{"formula": "the reaction NbI5* + SiI3* → NbI4* + SiI4* on Si-terminated NbSi2(10-12)", "xc": "harmonic transition-state theory on RPBE//rev-vdW-DF2", "remark": "the surface itself rearranges; close to its periodic image, so may depend on the cell's size; further bonds break past the saddle", "base-10 logarithm of the per-site reverse rate constant in s⁻¹ at 300 °C and unit coverages": 6.2}
{"formula": "fluorinated m-HfO2(-111) with 18.3 F/nm²", "case": "ligand transfer F* + AlCl3 → Cl* + AlFCl2, which hands Cl to a top Hf atom (originally bonded to 5 F and 3 O), 1.31 nm² surface cell", "xc": "ωB97M-V//r2SCAN+rVV10", "remark": "not checked against measurements; other bonds change too; the starting site has a lower form; the surface is metastable, as it has a lower form", "reaction energy from the separated reactants to the separated products [eV]": 0.20}
{"formula": "the gas-phase reaction [Cd(NMe2)2]2 → 2 Cd(NMe2)2", "xc": "a collision-limit estimate on CCSD(T)//PBE0-D3(BJ)", "remark": "not checked against measurements", "log10(k∞,max/s⁻¹) at 200 °C": 3.9, "log10(k∞,max/s⁻¹) at 300 °C": 6.6, "log10(k∞,max/s⁻¹) at 400 °C": 8.5}
{"formula": "reaction CH3* → CH2* + H* on Al-terminated θ-CuAl2(001) precovered with 4.1 CH3 per nm²", "case": "surface cell area 1.46 nm²", "xc": "optB88-vdW//rev-vdW-DF2", "remark": "not checked against measurements; the surface itself rearranges", "Δ_rE for separately adsorbed species [eV]": -0.20}
{"formula": "surface reaction NH3(ads) + F(ads) → NH2(ads) + HF(ads) on Mo(110) bearing 7.1 preadsorbed F per nm²", "case": "surface cell area 1.12 nm²", "xc": "harmonic transition-state theory on optB88-vdW//rev-vdW-DF2", "remark": "the same calculation in rev-vdW-DF2 missed its lab check on clean surfaces' barriers; the layer rearranges into a higher form than its reference, and a lower one may exist", "log10(k_f/s⁻¹) at 200 °C, per site at unit coverages": 3.0, "log10(k_f/s⁻¹) at 300 °C, per site at unit coverages": 4.8, "log10(k_f/s⁻¹) at 400 °C, per site at unit coverages": 6.0}
{"formula": "ZrCl4 adsorbed on Si0.5Ge0.5(100) with OH on the Si and H on the Ge of each dimer, on alternate sides of the row", "case": "associative (non-dissociative) adsorption at 0.82 nm⁻²", "xc": "r2SCAN+rVV10", "remark": "one random arrangement of the alloy", "shortest bond from adsorbate Zr to surface O [Å]": 2.29, "shortest H···Cl hydrogen-bond distance (surface O-H donor) [Å]": 2.31, "largest change in Zr–Cl bond distance upon adsorption [Å]": 0.055}
{"formula": "amorphous SiO2 with 4.1 OH per nm²", "case": "cell's unreacted O-H bonds (1, held in place) around the step O-H* + O-HfCl3* → (O)2HfCl2* + HCl (earlier: HfCl4 binds at O-H and loses Cl as HCl), 1.5 nm² cell", "xc": "PBEsol Born charges", "remark": "not checked against measurements; one small patch, and a learned potential made the glass; rough, from few k-points", "sum of the infrared intensities of their stretching vibrations before the step, for light polarized along the surface normal [km/mol]": 0.0}
{"formula": "bare beta-Ga2O3(010)", "case": "ligand transfer O* + Hhfac → O-H* + hfac*, which hands hfac to a top Ga atom (originally bonded to 3 O), 1.37 nm² surface cell", "xc": "r2SCAN+rVV10", "remark": "not checked against measurements; the surface is metastable, as it has a lower form", "reaction energy from the separated reactants to the product [eV]": -3.05, "reaction energy (from the separated reactants to the product, in the surface's lowest form found) [eV]": -3.30}